We ran LAK on r2SCAN geometries on a Ga atom (bonded to 6 O; to 5 O without the defect; 3.49 Å from the defect) at an O vacancy (charge 0; the missing O was bonded to 1 Ga and 2 Zn; nearest metals Ga at 1.4 Å, Zn at 1.6 Å, Zn at 2.2 Å, Ga at 3.1 Å and Ga at 3.5 Å) in amorphous Ga-Zn mixed oxide with a molar Ga-to-Zn ratio of 1:1 (remark: such values missed their lab check; a learned potential made the glass) and found that its quadrupole coupling C_Q of ⁷¹Ga is -17.8 MHz.

We ran HSE06 on r2SCAN geometries on a Ga atom (bonded to 4 O; 2.68 Å from the defect) at an O vacancy holding one H (charge -1; as H on metal; the missing O was bonded to 1 In and 2 Ga; nearest metals Ga at 1.8 Å, In at 2.1 Å, Ga at 2.7 Å, In at 3.2 Å and Zn at 3.3 Å) in amorphous In-Ga-Zn-O (In:Ga:Zn = 2:1:1) (remark: such values missed their lab check; a learned potential made the glass; it may ionize in a larger cell; metals trap two of the electrons, and in HSE06 such forms are almost never as stable as charge +1; includes a lasting rearrangement of the glass) and found that its quadrupole coupling C_Q of ⁷¹Ga is 24.8 MHz.

When a Ga atom (bonded to 4 O; 3.02 Å from the defect) at interstitial H (charge +1; as a hydroxyl; nearest metals In at 2.6 Å, In at 2.6 Å, Zn at 2.8 Å, Ga at 3.0 Å and Ga at 3.0 Å) in amorphous InGaZnO4 of low density (5.53 g/cm³) is calculated with DFT-r2SCAN (remark: such values missed their lab check; a learned potential made the glass), the quadrupole coupling C_Q of ⁷¹Ga is 18.9 MHz and the field-gradient asymmetry η is 0.72.

When a Ga atom (bonded to 4 O; 3.65 Å from the defect) at interstitial H (charge -1; as H on metal; nearest metals In at 1.8 Å, In at 2.0 Å, Ga at 2.4 Å, In at 2.9 Å and In at 3.5 Å) in amorphous In-Ga mixed oxide with a molar In-to-Ga ratio of 3:1 is calculated with DFT-r2SCAN (remark: such values missed their lab check; a learned potential made the glass; usually not the lowest form at this charge; includes a lasting rearrangement of the glass), the quadrupole coupling C_Q of ⁷¹Ga is 21.7 MHz and the field-gradient asymmetry η is 0.25.

When a Ga atom (bonded to 5 O; 3.73 Å from the defect) at interstitial H (charge -1; as H on metal; nearest metals Ga at 1.6 Å, Ga at 2.3 Å, Ga at 2.6 Å, Ga at 2.7 Å and Ga at 3.1 Å) in am-Ga2O3 is calculated with HSE06 on r2SCAN geometries (remark: such values missed their lab check; a learned potential made the glass; usually not the lowest form at this charge; includes a lasting rearrangement of the glass), the quadrupole coupling C_Q of ⁷¹Ga is -17.9 MHz.

We ran LAK on r2SCAN geometries on a Ga atom (with a share of the trapped electrons; neighbours O at 1.92, 1.92 and 1.97 Å; nearest metal Zn at 2.57 Å; 1.65 Å from the defect) at an O vacancy (charge 0; the missing O was bonded to 1 Ga and 3 Zn; nearest metals Zn at 1.5 Å, Ga at 1.7 Å, Zn at 2.0 Å, Zn at 3.1 Å and Zn at 3.2 Å) in amorphous Ga-Zn mixed oxide with a molar Ga-to-Zn ratio of 1:2 (remark: such values missed their lab check; a learned potential made the glass) and found that its quadrupole coupling C_Q of ⁷¹Ga is -23.1 MHz and its field-gradient asymmetry η is 0.28.

When a Ga atom (bonded to 4 O; 3.06 Å from the defect) at an O vacancy holding two H (charge +2; as one H on metal and a hydroxyl; the missing O was bonded to 2 Ga and 1 Zn; nearest metals Ga at 1.7 Å, Zn at 1.9 Å, Ga at 2.5 Å, Ga at 3.1 Å and In at 3.5 Å) in amorphous In-Ga-Zn-O (In:Ga:Zn = 1:3:2) is calculated with LAK on r2SCAN geometries (remark: such values missed their lab check; a learned potential made the glass), the quadrupole coupling C_Q of ⁷¹Ga is 12.7 MHz.

We ran r2SCAN with semicore states on a Ga atom (bonded to 4 O at 1.80 to 1.87 Å) in amorphous In-Ga-Zn-O (In:Ga:Zn = 2:2:1) (defect-free, quenched sample 2) (remark: such values missed their lab check; a learned potential made the glass; the sign means little, as η is near 1) and found that its quadrupole coupling C_Q of ⁷¹Ga is 16.5 MHz.

We ran HSE06 on r2SCAN geometries on a Ga atom (bonded to 4 O at 1.81 to 1.92 Å) in amorphous Ga-Zn mixed oxide with a molar Ga-to-Zn ratio of 5:1 (defect-free, quenched sample 2) (remark: such values missed their lab check; a learned potential made the glass; the sign means little, as η is near 1) and found that its quadrupole coupling C_Q of ⁷¹Ga is 15.2 MHz.

We ran HSE06 on r2SCAN geometries on a Ga atom (bonded to 4 O; 2.70 Å from the defect) at an O vacancy holding two H (charge 0; as two H on metals; the missing O was bonded to 1 In, 1 Ga and 2 Zn; nearest metals In at 1.9 Å, Zn at 2.4 Å, Zn at 2.4 Å, Ga at 2.7 Å and Zn at 3.4 Å) in amorphous In-Ga-Zn oxide (In:Ga:Zn = 1:1:2) (remark: such values missed their lab check; a learned potential made the glass; includes a lasting rearrangement of the glass) and found that its quadrupole coupling C_Q of ⁷¹Ga is 23.2 MHz.

When a Ga atom (bonded to 4 O; 2.80 Å from the defect) at interstitial H (charge +1; as a hydroxyl; nearest metals In at 2.7 Å, Ga at 2.7 Å, In at 2.7 Å, Ga at 2.8 Å and In at 2.9 Å) in amorphous In-Ga oxide (In:Ga = 1:1) is calculated with LAK on r2SCAN geometries (remark: such values missed their lab check; a learned potential made the glass; includes a lasting rearrangement of the glass), the quadrupole coupling C_Q of ⁷¹Ga is 6.7 MHz.

When a Ga atom (neighbours O at 1.85, 1.86 and 1.86 Å; H at 1.53 Å; nearest metal Ga at 2.94 Å; 1.53 Å from the defect) at interstitial H (charge -1; as H on metal; nearest metals Ga at 1.5 Å, Ga at 2.1 Å, In at 2.8 Å, Ga at 2.8 Å and In at 2.9 Å) in amorphous In-Ga mixed oxide with a molar In-to-Ga ratio of 1:2 is calculated with DFT-r2SCAN (remark: such values missed their lab check; a learned potential made the glass; usually not the lowest form at this charge), the quadrupole coupling C_Q of ⁷¹Ga is -16.6 MHz and the field-gradient asymmetry η is 0.52.

When a Ga atom (bonded to 4 O at 1.83 to 1.91 Å) (the lower in coupling of 2 such) in amorphous Ga-Zn oxide (Ga:Zn = 2:1) (defect-free, quenched sample 2) is calculated with r2SCAN with semicore states (remark: such values missed their lab check; a learned potential made the glass), the quadrupole coupling C_Q of ⁷¹Ga is -23.2 MHz.

We ran LAK on r2SCAN geometries on a Ga atom (bonded to 5 O; to 4 O without the defect; 3.45 Å from the defect) at an O vacancy holding one H (charge +1; as H on metal; the missing O was bonded to 2 In and 1 Zn; nearest metals In at 2.0 Å, Zn at 2.1 Å, In at 2.1 Å, Ga at 3.5 Å and In at 3.5 Å) in amorphous In-Ga-Zn-O (In:Ga:Zn = 4:2:3) (remark: such values missed their lab check; a learned potential made the glass; the sign means little, as η is near 1) and found that its quadrupole coupling C_Q of ⁷¹Ga is 17.6 MHz.

We ran HSE06 on r2SCAN geometries on a Ga atom (bonded to 4 O at 1.79 to 1.89 Å) in amorphous In-Ga-Zn-O (In:Ga:Zn = 1:4:1) (defect-free, quenched sample 1) (remark: such values missed their lab check; a learned potential made the glass) and found that its quadrupole coupling C_Q of ⁷¹Ga is 16.8 MHz.

When a Ga atom (bonded to 4 O; 2.69 Å from the defect) at interstitial H (charge +1; as a hydroxyl; nearest metals In at 2.6 Å, In at 2.6 Å, Ga at 2.7 Å, In at 3.1 Å and Zn at 3.2 Å) in amorphous In-Ga-Zn-O (In:Ga:Zn = 10:1:1) is calculated with LAK on r2SCAN geometries (remark: such values missed their lab check; a learned potential made the glass), the quadrupole coupling C_Q of ⁷¹Ga is 10.0 MHz.

When a Ga atom (bonded to 5 O; 2.62 Å from the defect) at interstitial H (charge -1; as a hydroxyl; nearest metals Zn at 2.5 Å, Ga at 2.6 Å, Zn at 2.6 Å, Zn at 2.6 Å and In at 2.7 Å) in amorphous In-Ga-Zn-O (In:Ga:Zn = 3:1:2) is calculated with HSE06 on r2SCAN geometries (remark: such values missed their lab check; a learned potential made the glass; it may ionize in a larger cell; metals trap two of the electrons, and in HSE06 such forms are almost never as stable as charge +1; includes a lasting rearrangement of the glass), the quadrupole coupling C_Q of ⁷¹Ga is 11.5 MHz.